Crystal & Symmetry & Case & Method & Mean density of states in a window of roughly ±0.4 eV centred on E$_{F}$ [states/eV per atom] \\
\hline
tetragonal Ge2 Hf2 Ru1 & P4/mbm & V$_{\mathrm{Ru}}^{×}$, periodic cell with 30 atoms & r²SCAN & 0.332 \\